Within DFT-HSE06, vacant N site near the boundary between Si₃N₄ and GaN(11̄00) (z = 1.3 Å into a-Si₃N₄ (z = 0 at interface 2), bonding neighbors: 3 Si) (remark: one site in one model; a metastable level; the defect moves or rebonds away from this site; not converged with the cell's size; this method missed its lab check; includes rebonding) is found to have a ΔQ = (Σ mi ΔR_i²)^½ between charge states +2 and +1 of 12.5 amu^½ Å.
Cd on N's site in V2N (P-31m) (the lowest of the inequivalent sites) was studied in PBEsol on r2SCAN geometries (remark: not checked against measurements), where its heat of solution of cadmium (references: bulk Cd, N₂) equals 9.74 eV.
Within rev-vdW-DF2//r2SCAN+rVV10, GeH₄/m-HfO₂(001) (clean surface) (intact molecule, surface coverage 0.95 nm^-2) (remark: not checked against measurements; the surface is metastable, as it has a lower form; at best metastable, as a reacted form is lower in r2SCAN+rVV10) is found to have an adsorption energy, defined as E(adsorbate/surface) − E(surface) − E(free adsorbate) of -0.43 eV.
Within DD-r2SCAN, Zn_Ge in tetragonal germanium(IV) oxide (M_tot = 3 μ_B at q = +1, M_tot = 2 μ_B at q = 0) (remark: such barriers missed their lab check, and real ones can be far lower) is found to have a ΔEb for hole capture, q = 0 (classical, from potential energy curves along the configuration coordinate) of 0.01 eV and a nonradiative hole capture barrier in the Marcus approximation, charge state 0 before capture of 0.02 eV.